Computed values

* URhIn (P-62m), +0.5% biaxial strain in the (0001) plane: PBEsol out-of-plane strain ε_⊥ for the (0001) orientation -0.697 %
* Mg5NiIn (P4/mmm, no. 123), under biaxial strain of +1.5% in the (001) plane, other dimensions fixed: HSE06 density of states N(E) averaged over approximately E_F ± 0.2 eV 0.294 states/eV per atom
* Ti2Nb2CoAl7 (Imm2, no. 44): MS0 magnetic moment 0.13 μ_B/atom
* double perovskite Ba2LuRuO6, initial structure: P-1: PBEsol (remark: not the ground state) relative energy E_rel (reference: Fm-3m structure) 0.02 meV per atom
* TiV2Cr (Fm-3m, no. 225): HSE06 calculated VBM–CBM gap 0.00 eV
* CaLaYCu6 (P6/mmm, no. 191): r2SCAN softest optical mode frequency at q = 0 (negative if unstable) 48.74 cm⁻¹
* ScBN2 (P-6m2, no. 187), using the AlBN2 cell parameters: r²SCAN+rVV10 avg. NN distance r_NN 1.736 Å, mean Sc-site bond distance (CN = 3) 1.821 Å
* Sr3Ga (P4/mmm): r2SCAN calculated VBM–CBM gap 0.00 eV